Computed values

crystal & case & functional & remark & result \\
\hline
α-cristobalite SiO2(101) with 4.9 single silanols per nm² & reaction O-H* + PO(OMe)3 → O-PO(OMe)2* + MeOH (first ligand exchange), 1.63 nm² cell & transition-state theory on HSE06-D3(BJ)//r2SCAN+rVV10 & r2SCAN+rVV10 missed its lab check on barriers & log10 of the number of barrier crossings per second per free site from the gas at 1 Torr, 200 °C -10.2; log10 of the number of barrier crossings per second per free site from the gas at 1 Torr, 300 °C -8.7; log10 of the number of barrier crossings per second per free site from the gas at 1 Torr, 400 °C -7.6; lg(k/s⁻¹), adsorbed state → TS, at 100 °C -14.7; lg(k/s⁻¹), adsorbed state → TS, at 200 °C -9.2; lg(k/s⁻¹), adsorbed state → TS, at 300 °C -5.6 \\
H/Ge(100)-(2×1) with H-Ge-Ge-H dimers & etch step (*Ge)GeF3 + HCl(g) → *GeH + GeClF3(g) (HCl breaking the last Ge-Ge back bond; once the site has reacted with 2 HF), cell area 1.28 nm² & transition-state theory on HSE06-D3(BJ)//r2SCAN+rVV10 with a ωB97M-V cluster correction & r2SCAN+rVV10 missed its lab check on barriers; other bonds change too & decadic logarithm of the barrier-crossing frequency per vacant site in s⁻¹ from the gas at 1 Torr and 25 °C -26.9; decadic logarithm of the barrier-crossing frequency per vacant site in s⁻¹ from the gas at 1 Torr and 250 °C -14.2; decadic logarithm of the barrier-crossing frequency per vacant site in s⁻¹ from the gas at 1 Torr and 600 °C -7.3; log₁₀[k(25 °C)/s⁻¹] for reaction from the adsorbed complex -21.6; log₁₀[k(250 °C)/s⁻¹] for reaction from the adsorbed complex -7.3; log₁₀[k(600 °C)/s⁻¹] for reaction from the adsorbed complex 0.3 \\
clean Si(001)-2×1 & reaction SiH3Cl(g) → SiH2Cl* + H* (dissociative adsorption) at facing atoms of two dimer rows (bare Si and bare Si), 2.36 nm² cell & transition-state theory on r2SCAN+rVV10 & this method missed its lab check on barriers & log10 of the number of barrier crossings per second per free site from the gas at 1 Torr and 400 °C 4.2; log10 of the number of barrier crossings per second per free site from the gas at 1 Torr and 600 °C 3.6; log10 of the number of barrier crossings per second per free site from the gas at 1 Torr and 800 °C 3.3; log10 of the number of barrier crossings per second per free site from the gas at 1 Torr and 1000 °C 3.1; log10(k$_f$/s⁻¹) at 400 °C starting from the adsorbed pre-reaction complex 11.8; log10(k$_f$/s⁻¹) at 600 °C starting from the adsorbed pre-reaction complex 11.9 \\
β-Si$_3$N$_4$(0001) passivated by 6.0 NH$_2$ and 6.0 NH per nm² & etch step (*N)2(*NH)SiF + CH2F2(g) → (*N)2SiF2 + *NH(CH2F) (CH2F2 breaking the Si-N back bond (to *NH)), 1.50 nm² supercell & transition-state theory on HSE06-D3(BJ)//r2SCAN+rVV10 & r2SCAN+rVV10 missed its lab check on barriers & common logarithm of the reaction frequency per free site in s⁻¹ at 25 °C, gas supplied at 1 Torr -67.4; common logarithm of the reaction frequency per free site in s⁻¹ at 250 °C, gas supplied at 1 Torr -38.3; common logarithm of the reaction frequency per free site in s⁻¹ at 600 °C, gas supplied at 1 Torr -22.6; log10 of the rate coefficient in s⁻¹ for crossing the activation barrier from the adsorbed state, 25 °C -60.8; log10 of the rate coefficient in s⁻¹ for crossing the activation barrier from the adsorbed state, 250 °C -30.3 \\
AlN(0001) with OH (θ = 0.75) and H$_2$O (θ = 0.25) coadsorbed on separate surface Al atoms & etch step *Al + *OH + HF(g) → *Al-F + H2O(g) (HF turning OH into H2O), 1.00 nm² supercell & transition-state theory on ωB97M-V//r2SCAN+rVV10 & not checked against measurements; the polar slab has an unscreened field; the surface is metastable, as it has a lower form & common logarithm of the reaction frequency per free site in s⁻¹ at 250 °C, gas supplied at 1 Torr 2.5; common logarithm of the reaction frequency per free site in s⁻¹ at 600 °C, gas supplied at 1 Torr 2.1 \\
otherwise H-saturated Si(001)(2×1) & reaction SiH3Cl(g) → SiH3* + Cl* (dissociative adsorption; SiH3 goes to the Ge atom and Cl to the Si atom) at neighbouring atoms of two dimers in one row (bare Si and bare Ge), 2.36 nm² supercell & transition-state theory on r2SCAN+rVV10 & this method missed its lab check on barriers & log10 of the number of barrier crossings per second per free site from the gas at 1 Torr, 400 °C 2.8; log10 of the number of barrier crossings per second per free site from the gas at 1 Torr, 600 °C 2.7; log10 of the number of barrier crossings per second per free site from the gas at 1 Torr, 800 °C 2.7; log10 of the number of barrier crossings per second per free site from the gas at 1 Torr, 1000 °C 2.7; lg(k/s⁻¹), adsorbed state → TS, at 400 °C 10.7; lg(k/s⁻¹), adsorbed state → TS, at 600 °C 11.1 \\
otherwise H-covered Si(001)-2×1, with one Sb atom just under the site & reaction SiH2Cl2(g) → SiH2Cl* + Cl* (dissociative adsorption) at the two atoms of one dimer (bare Si and bare Si), 2.36 nm² cell & transition-state theory on r2SCAN+rVV10 & this method missed its lab check on barriers & log10 of the number of barrier crossings per second per free site from the gas at 1 Torr, 400 °C 1.0; log10 of the number of barrier crossings per second per free site from the gas at 1 Torr, 600 °C 1.2; log10 of the number of barrier crossings per second per free site from the gas at 1 Torr, 800 °C 1.3; log10 of the number of barrier crossings per second per free site from the gas at 1 Torr, 1000 °C 1.4; lg(k/s⁻¹), adsorbed state → TS, at 400 °C 9.5; lg(k/s⁻¹), adsorbed state → TS, at 600 °C 10.0 \\
clean Cu(111) & reaction AlMe3 → AlMe2* + Me* (dissociative adsorption), 0.88 nm² supercell & transition-state theory on rev-vdW-DF2//r2SCAN+rVV10 & r2SCAN+rVV10 missed its lab check on barriers & log10 of the number of barrier crossings per second per free site from the gas at 1 Torr, 400 °C 4.2; lg(k/s⁻¹), adsorbed state → TS, at 100 °C 10.7; lg(k/s⁻¹), adsorbed state → TS, at 200 °C 11.1; lg(k/s⁻¹), adsorbed state → TS, at 300 °C 11.4; lg(k/s⁻¹), adsorbed state → TS, at 400 °C 11.6 \\
(0001)-oriented α-Al$_2$O$_3$ with a hydroxylated surface, 15.3 bridge-bonded OH per nm² & reaction O-H* + SiCl4 → O-SiCl3* + HCl (first ligand exchange), 1.37 nm² supercell & transition-state theory on rev-vdW-DF2//r2SCAN+rVV10 & r2SCAN+rVV10 missed its lab check on barriers & log10 of the number of barrier crossings per second per free site from the gas at 1 Torr, 100 °C -4.3; log10 of the number of barrier crossings per second per free site from the gas at 1 Torr, 200 °C -3.1; log10 of the number of barrier crossings per second per free site from the gas at 1 Torr, 300 °C -2.3; log10 of the number of barrier crossings per second per free site from the gas at 1 Torr, 400 °C -1.7; lg(k/s⁻¹), adsorbed state → TS, at 100 °C 1.9; lg(k/s⁻¹), adsorbed state → TS, at 200 °C 4.0 \\
HfF4(100) & ligand transfer F* + AlCl(CH3)2 → CH3* + AlFCl(CH3), which hands CH3 to a top Hf atom (originally bonded to 6 F), 1.52 nm² cell & transition-state theory on RPBE//r2SCAN+rVV10 & r2SCAN+rVV10 missed its lab check on barriers; a higher saddle may lie on the way; a lower path may exist; the barrier may be largely the molecule's release from another site; the products lie above the transition state & common logarithm of the reaction frequency per free site in s⁻¹ at 250 °C, gas supplied at 1 Torr -10.6; common logarithm of the reaction frequency per free site in s⁻¹ at 350 °C, gas supplied at 1 Torr -9.1; log10 of the rate coefficient in s⁻¹ for crossing the activation barrier from the adsorbed state, 150 °C -1.8; log10 of the rate coefficient in s⁻¹ for crossing the activation barrier from the adsorbed state, 250 °C 0.8; log10 of the rate coefficient in s⁻¹ for crossing the activation barrier from the adsorbed state, 350 °C 2.6 \\
HfO$_2$($\bar{1}$11) (monoclinic, fluorinated surface, 18.3 F/nm²) & ligand transfer F* + SiCl4 → Cl* + SiFCl3, which hands Cl to a top Hf atom (originally bonded to 5 F and 3 O; already with 1 Cl in place of as many F), 1.31 nm² supercell & transition-state theory on rev-vdW-DF2//r2SCAN+rVV10 & r2SCAN+rVV10 missed its lab check on barriers; a higher saddle may lie on the way; the products lie above the transition state; the starting surface has a lower form; the surface is metastable, as it has a lower form & common logarithm of the reaction frequency per free site in s⁻¹ at 150 °C, gas supplied at 1 Torr -12.5; common logarithm of the reaction frequency per free site in s⁻¹ at 250 °C, gas supplied at 1 Torr -10.0; common logarithm of the reaction frequency per free site in s⁻¹ at 350 °C, gas supplied at 1 Torr -8.4; log10 of the rate coefficient in s⁻¹ for crossing the activation barrier from the adsorbed state, 150 °C -5.1; log10 of the rate coefficient in s⁻¹ for crossing the activation barrier from the adsorbed state, 250 °C -2.0; log10 of the rate coefficient in s⁻¹ for crossing the activation barrier from the adsorbed state, 350 °C 0.0 \\
H-passivated Si(001)-2×1, except at the reaction site, with a single Ga atom in the closest non-bonded top-layer site of the same type & reaction SiHCl3(g) → SiHCl2* + Cl* (dissociative adsorption) at the two atoms of one dimer (bare Si and bare Si), no H bonded to Ga, surface unit cell of 2.36 nm² & transition-state theory on r2SCAN+rVV10 & this method missed its lab check on barriers & log10 of the number of barrier crossings per second per free site from the gas at 1 Torr, 400 °C 2.3; log10 of the number of barrier crossings per second per free site from the gas at 1 Torr, 600 °C 2.1; log10 of the number of barrier crossings per second per free site from the gas at 1 Torr, 800 °C 2.0; log10 of the number of barrier crossings per second per free site from the gas at 1 Torr, 1000 °C 2.0; lg(k/s⁻¹), adsorbed state → TS, at 400 °C 10.1; lg(k/s⁻¹), adsorbed state → TS, at 600 °C 10.5 \\